Compound & Space group & Case & experiment & Method & Computed band gap [eV] \\
\hline
AlMoB MAB phase & Cmcm, No. 63 & (001) slab, d$_{slab}$ = 7.7 Å & bulk AlMoB (Cmcm): band gap 0 eV (metallic, no gap) & GGA-PBE & 0.00 \\
trigonal Zn$_{2}$PCl & P3m1, No. 156 & - & - & HSE & 0.46 \\
MgCd2Se3 & P63mc & - & - & HSE06@PBE & 1.79 \\
tetragonal Zr$_{2}$N & P4$_{2}$/mnm, No. 136 & (001) slab, d$_{slab}$ = 8.2 Å & - & GGA-PBE & 0.00 \\